PtAg2CuIn2 [P3m1] / DFT (PBEsol) / calculated band gap Eg 0.00 eV
ordered Hf0.125Ti0.875O2 [P1, triclinic], +2% uniaxial strain along [001], other dimensions held / GW (G0W0 from r2SCAN) / calculated band gap Eg 3.89 eV
HfZrCuNiSn4 [Pmm2, orthorhombic] / r2SCAN meta-GGA / calculated band gap Eg 0.00 eV
ordered Ba0.5Sr0.5TiO3 [P4mm, tetragonal] / AM05 / calculated band gap Eg 1.85 eV; vs experiment: Ba0.5Sr0.5TiO3 (alloy, Pm-3m): optical gap 3.96 eV (film)